1. corundum (Al₂O₃), vanadium incorporated on the Al sublattice, 1×10^20 uncharged defects per cm³, each with 2 unpaired electrons, mean over directions: PBEsol (partly with r2SCAN force constants) + T-matrix and Boltzmann transport (remark: the same calculation in r2SCAN missed its lab check; leaves out scattering by the defect's spin or reorientation; sensitive to a small gap between the defect's levels) κph at T = 200 K 59.4 W/m·K, κph at T = 400 K 23.4 W/m·K, κph at T = 600 K 15.2 W/m·K
2. monoclinic HfO₂, Ni incorporated on the Hf sublattice (Ni_Hf), orientation-averaged, defect charge -2, spin moment 2 μB, concentration 1·10²⁰ cm⁻³, neglecting scattering by free electrons and holes: HSE06 (partly with r2SCAN force constants) + T-matrix and Boltzmann transport (remark: the same calculation in r2SCAN missed its lab check on dopants that give free carriers; the defect's scattering is probably a little low; leaves out scattering by the defect's spin or reorientation; the host's anharmonic force constants fit less well than usual) κph at T = 200 K 16.7 W/m·K, κph at T = 400 K 8.52 W/m·K, κph at T = 600 K 5.92 W/m·K
3. beta-Si3N4 [P63/m], As on Si's site, charge -3, As relaxed off the site, like an interstitial beside a vacancy, no free-carrier scattering, 1e20 defects/cm³, averaged over directions: PBEsol (partly with r2SCAN force constants) + T-matrix and Boltzmann transport (remark: the same calculation in r2SCAN missed its lab check on dopants that give free carriers; the defect's scattering is probably a little low; this method makes the pure crystal's conductivity far too high) κph at T = 200 K 64.9 W/m·K, κph at T = 400 K 40.3 W/m·K, κph at T = 600 K 31.0 W/m·K
4. bixbyite In₂O₃ [Ia3̄, No. 206], Mn incorporated on the In sublattice (Mn_In), indium site with C2 site symmetry, charge +1, 3 unpaired electrons, no scattering by free carriers, 1e20 defects per cm³: r2SCAN + T-matrix and Boltzmann transport (remark: this method missed its lab check on dopants that give free carriers; the defect's scattering is probably a little low; leaves out scattering by the defect's spin or reorientation) κph at T = 200 K 20.5 W/m·K, κph at T = 400 K 9.14 W/m·K, κph at T = 600 K 6.13 W/m·K
5. β-Ga2O3 [C2/m], S on O's site, threefold (two octahedral Ga neighbors) O site, charge +2, S relaxed off the site, no free-carrier scattering, 1e20 defects/cm³, averaged over directions: r2SCAN + T-matrix and Boltzmann transport (remark: this method missed its lab check on dopants that give free carriers; the defect's scattering is probably a little low) κph at T = 200 K 22.1 W/m·K, κph at T = 400 K 11.2 W/m·K, κph at T = 600 K 7.64 W/m·K
6. ZnTe, Al incorporated on the Zn sublattice (Al_Zn), 1E20 defects/cc, defect charge +1, free-carrier scattering off: HSE06 (partly with r2SCAN force constants) + T-matrix and Boltzmann transport (remark: the same calculation in r2SCAN missed its lab check on dopants that give free carriers; the defect's scattering is probably a little low) κph at T = 200 K 24.8 W/m·K, κph at T = 400 K 11.6 W/m·K, κph at T = 600 K 7.08 W/m·K
7. wurtzite ZnO [P63mc], interstitial Fe, charge +3, 5 unpaired electrons, no free-carrier scattering, 1e20 defects/cm³, averaged over directions: PBEsol (partly with r2SCAN force constants) + T-matrix and Boltzmann transport (remark: the same calculation in r2SCAN missed its lab check on dopants that give free carriers; the defect's scattering is probably a little low; leaves out scattering by the defect's spin or reorientation) κph at T = 200 K 28.9 W/m·K, κph at T = 400 K 16.9 W/m·K, κph at T = 600 K 11.9 W/m·K
8. GaN, Bi incorporated on the Ga sublattice (Bi_Ga), +2 charge state, 1 × 10²⁰ defects per cm³, excluding scattering by free carriers, isotropic average: HSE06 (partly with r2SCAN force constants) + T-matrix and Boltzmann transport (remark: the same calculation in r2SCAN missed its lab check on dopants that give free carriers; the defect's scattering is probably a little low; from a small supercell, whose images affect the defect strongly) κph at T = 200 K 127 W/m·K, κph at T = 400 K 75.3 W/m·K, κph at T = 600 K 56.1 W/m·K
9. MgO, Na interstitial (Naᵢ), 1E20 defects/cc, defect charge +1, free-carrier scattering off: HSE06 (partly with r2SCAN force constants) + T-matrix and Boltzmann transport (remark: the same calculation in r2SCAN missed its lab check on dopants that give free carriers; the defect's scattering is probably a little low; may not be converged in the phonon mesh) κph at T = 200 K 48.0 W/m·K, κph at T = 400 K 27.6 W/m·K, κph at T = 600 K 19.0 W/m·K
10. zinc-blende GeSi [F-43m], Mg on Si's site, ordered model, neutral, 2 unpaired electrons, 1e20 defects/cm³: PBEsol (partly with r2SCAN force constants) + T-matrix and Boltzmann transport (remark: the same calculation in r2SCAN missed its lab check; leaves out scattering by the defect's spin or reorientation; the change in the bonds probably reaches beyond the atoms calculated; rough, as its electronic state depends on the k-points; the real, disordered material conducts heat much less well) κph at T = 200 K 50.7 W/m·K, κph at T = 400 K 30.0 W/m·K, κph at T = 600 K 22.4 W/m·K
11. cubic diamond (C), La substitutional (La_C), neutral charge state, 1 unpaired electron, defect concentration 1 × 10²⁰ cm⁻³: PBEsol (partly with r2SCAN force constants) + T-matrix and Boltzmann transport (remark: the same calculation in r2SCAN missed its lab check; leaves out scattering by the defect's spin or reorientation; rough, as its electronic state depends on the k-points; the force constants are rough; sensitive to a small gap between the defect's levels) κph at T = 200 K 467 W/m·K, κph at T = 400 K 352 W/m·K, κph at T = 600 K 327 W/m·K
12. InAs, Bi incorporated on the As sublattice (Bi_As), neutral defects at 1e20 cm⁻³: HSE06 (partly with r2SCAN force constants) + T-matrix and Boltzmann transport (remark: the same calculation in r2SCAN missed its lab check) κph at T = 200 K 21.0 W/m·K, κph at T = 400 K 11.5 W/m·K, κph at T = 600 K 7.87 W/m·K